First-principles data

We ran B3LYP on Sn2Ge6Se6TeS [Imm2] (remark: doubtful: it includes the strain energy of another functional's geometry) and found that its energy of mixing from SnGe3Se3Te and SnGe3Se3S in the Amm2 structure is 2.512 meV/atom.